Computed values

| formula | space group | method | result |
|---|---|---|---|
| Eu2MgH6 | P-3m1, trigonal | r²SCAN | Eu 5d orbital occupancy per atom 1.6; normalized first moment of the occupied Eu 5d projected density of states about the VBM -4.79 eV; Eu 4f orbital occupancy per atom 6.9; normalized first moment of the occupied Eu 4f projected density of states about the VBM -0.44 eV; H 1s orbital occupancy per atom 1.3; normalized first moment of the occupied H 1s projected density of states about the VBM -4.84 eV |
| CsRbSnTeSe2 | C2/m, monoclinic | r2SCAN+rVV10 | Cs 5p orbital occupancy per atom 6.0; normalized first moment of the occupied Cs 5p projected density of states about the VBM -7.89 eV; Rb 4p orbital occupancy per atom 6.0; normalized first moment of the occupied Rb 4p projected density of states about the VBM -10.56 eV; Sn 5s orbital occupancy per atom 1.3; normalized first moment of the occupied Sn 5s projected density of states about the VBM -7.62 eV |
| Rh5AgIn4 | P4/mmm, tetragonal | r²SCAN | In 5p orbital occupancy per atom 2.0; band center ε_5p − EF of occupied In states -4.02 eV |
| Fe3NiAl4 | P4/mmm, tetragonal | r²SCAN | Fe 3d orbital occupancy per atom 6.8; band center ε_3d − EF of occupied Fe states -2.87 eV; Ni 3d orbital occupancy per atom 9.0; band center ε_3d − EF of occupied Ni states -2.56 eV; Al 3p orbital occupancy per atom 2.5; band center ε_3p − EF of occupied Al states -4.38 eV |